{"compound": "hexagonal Cu10AlIn", "space_group": "P-62m", "system": "superlattice with 2/2 periodicity", "method": "MACE-MPA-0 (machine-learned potential)", "volume [Å³ per atom]": 12.9}
{"compound": "cubic Hf2FeIr", "space_group": "Fm-3m", "method": "GGA-PBEsol", "lattice constant a [Å]": 6.367, "density [g/cm³]": 15.57, "mean distance to the nearest neighbour [Å]": 2.757, "mean distance from Fe to its 8 nearest neighbours [Å]": 2.757}
{"compound": "trigonal HfNbSe2Te2", "space_group": "P3m1", "method": "PBEsol+DMFT", "largest lasting moment of a d shell in the paramagnet [μB]": 0.275, "largest instantaneous moment of a d shell [μB]": 1.764, "mass enhancement of the quasiparticles": 1.167}
{"compound": "cubic Y3GaN", "space_group": "Pm-3m", "method": "GGA-PBEsol", "volume [Å³ per atom]": 20.7}
{"compound": "tetragonal Ti2MoCo", "space_group": "P4/mmm", "method": "GGA-PBEsol", "volume [Å³ per atom]": 14.0}
{"compound": "tetragonal MnCo2Sn", "space_group": "P4/mmm", "method": "HSE", "density of states within about 0.4 eV of the Fermi level [states/eV per atom]": 0.413, "spin polarisation near the Fermi level [%]": -38.44, "largest spin moment on one atom [μB]": 4.045, "measured": "MnCo2Sn (L2_1, Fm-3m): ordered moment = 4 μB (for Mn)"}
{"compound": "rhombohedral Ga2GeTe", "space_group": "R-3m", "method": "GAM", "remark": "doubtful: it includes the strain energy of another functional's geometry", "formation energy [eV per atom]": 0.24}
{"compound": "trigonal Pd4TeS", "space_group": "P-3m1", "system": "superlattice with 2/2 periodicity", "method": "GGA-PBEsol", "volume [Å³ per atom]": 17.3}
{"compound": "ZrTiSe2S2", "space_group": "Pm", "system": "1 + 1 superlattice", "method": "DFT-LDA", "density of states within about 0.4 eV of the Fermi level [states/eV per atom]": 0.247}
{"compound": "orthorhombic Ni4CuAgPb2", "space_group": "Pmm2", "system": "superlattice with 1/1 periodicity", "method": "vdW-DF2", "density of states within about 0.4 eV of the Fermi level [states/eV per atom]": 0.617}
{"compound": "orthorhombic LaYOs4", "space_group": "Pmma", "system": "superlattice with 2/2 periodicity", "method": "GGA-PBEsol", "mean distance from La to its 16 nearest neighbours [Å]": 3.208}
{"compound": "NbMoWAl", "space_group": "P4/mmm", "system": "2 + 2 superlattice", "method": "PET-MAD-S 1.6 (machine-learned potential)", "volume [Å³ per atom]": 15.9}
{"compound": "tetragonal IrCo4", "space_group": "I4/m", "method": "WC", "calculated band gap [eV]": 0.00}
{"compound": "V2Ru3Ir3", "space_group": "R-3m", "system": "2 + 2 superlattice", "method": "HSE", "density of states within about 0.4 eV of the Fermi level [states/eV per atom]": 0.596}
{"compound": "trigonal HfSnTe4", "space_group": "P3m1", "system": "superlattice with 2/2 periodicity", "method": "r²SCAN", "density of states within about 0.4 eV of the Fermi level [states/eV per atom]": 0.258}
{"compound": "tetragonal Ti6ZnSn", "space_group": "P4/mmm", "system": "superlattice with 1/1 periodicity", "method": "r²SCAN", "formation energy [eV per atom]": -0.20}
{"compound": "orthorhombic IrCo3", "space_group": "Imm2", "method": "TM", "density of states within about 0.4 eV of the Fermi level [states/eV per atom]": 1.040, "spin polarisation near the Fermi level [%]": -30.65, "largest spin moment on one atom [μB]": 1.753}
{"compound": "WIr2Ga", "space_group": "P4/mmm", "method": "PET-OMat-S (machine-learned potential)", "elastic constant C44 [GPa]": 105.2, "Poisson's ratio (Hill average)": 0.303, "longitudinal speed of sound in a polycrystal [km/s]": 4.760, "transverse speed of sound in a polycrystal [km/s]": 2.528, "elastic Debye temperature [K]": 343.1}
{"compound": "SrRhNiBiSb", "space_group": "P4/nmm", "system": "1 + 1 superlattice", "method": "r²SCAN", "volume [Å³ per atom]": 22.2}
{"compound": "wurtzite-derived Mg2SbN3", "method": "HSE", "electron effective mass [electron masses]": 0.24}
{"compound": "monoclinic Lu2NiIrAl4", "space_group": "C2/m", "system": "superlattice with 2/2 periodicity", "method": "GGA-PBEsol", "formation energy [eV per atom]": -0.74}
{"compound": "tetragonal CaUSi4", "space_group": "I-4m2", "system": "superlattice with 1/1 periodicity", "method": "PET-OMat-S (machine-learned potential)", "bulk modulus [GPa]": 85}
{"compound": "tetragonal Ta3Ni2", "space_group": "I4/mmm", "method": "r²SCAN", "volume [Å³ per atom]": 15.1}
{"compound": "orthorhombic FeCoC", "space_group": "P21212", "system": "superlattice with 2/2 periodicity", "method": "PET-OMat-S (machine-learned potential)", "shear modulus (Hill average) [GPa]": 90.58, "Young's modulus (Hill average) [GPa]": 239.8, "Poisson's ratio (Hill average)": 0.324, "longitudinal speed of sound in a polycrystal [km/s]": 6.788, "transverse speed of sound in a polycrystal [km/s]": 3.464, "elastic Debye temperature [K]": 549.5}
{"compound": "LaAgIn3", "space_group": "I4mm", "method": "PET-OMAD-S (machine-learned potential)", "elastic constant C44 [GPa]": 22.28, "highest zone-centre vibration of the computed cell [cm⁻¹]": 197.7, "Poisson's ratio (Hill average)": 0.351, "longitudinal speed of sound in a polycrystal [km/s]": 3.359, "transverse speed of sound in a polycrystal [km/s]": 1.608, "elastic Debye temperature [K]": 184.2}
{"compound": "Ta2CSeTe", "system": "sheet, two layers, parallel, Te over Ta", "method": "r²SCAN+D3(BJ)", "remark": "doubtful", "work function [eV]": 5.12}
{"compound": "hexagonal Mn2Al4GaGe", "space_group": "P-6m2", "system": "superlattice with 1/1 periodicity", "method": "PBEsol+SOC", "calculated band gap [eV]": 0.00}
{"compound": "trigonal LiYbAg2SbP", "space_group": "P3m1", "system": "superlattice with 1/1 periodicity", "method": "r²SCAN", "density [g/cm³]": 7.652, "mean distance to the nearest neighbour [Å]": 2.707, "lattice constant a [Å]": 4.385, "lattice constant c [Å]": 7.147, "mean distance from P to its 10 nearest neighbours [Å]": 2.891, "mean distance from Sb to its 10 nearest neighbours [Å]": 3.026}
{"compound": "PbZnSeTe", "system": "sheet, two layers, turned 180°, Se over a hollow", "method": "HSE06+D3", "lattice constant a [Å]": 4.268, "mean distance to the nearest neighbour [Å]": 2.683, "height between the outermost atoms [Å]": 13.13, "spacing of the two layers' centres [Å]": 8.159}
{"compound": "rhombohedral TaSeS", "space_group": "R3m", "system": "superlattice with 2/2 periodicity", "method": "r²SCAN-L", "density of states within about 0.4 eV of the Fermi level [states/eV per atom]": 0.499}
{"compound": "orthorhombic CuNiAlB2", "space_group": "Cmmm", "system": "superlattice with 1/1 periodicity", "method": "SCAN", "remark": "doubtful: it includes the strain energy of another functional's geometry", "formation energy [eV per atom]": -0.01}
{"compound": "U2CuNiP4", "space_group": "P-4m2", "system": "1 + 1 superlattice", "method": "AM05", "magnetic moment [μB per atom]": 0.38}